Calculated properties

RuRhAl2 (space group P4/mmm, No. 123); PBE (remark: doubtful: it includes the strain energy of another functional's geometry); formation energy per atom: -0.88 eV atom⁻¹
HfZrTi2O8 (space group C222); PBEsol (remark: doubtful: it includes the strain energy of another functional's geometry); formation energy per atom: -3.28 eV atom⁻¹